Calculated properties

Compound	Symmetry	Case	Method	Surface energy [J/m2]
monoclinic Cu2HgLi2S8SiSnZn	P2	(010) slab	r2SCAN meta-GGA	0.52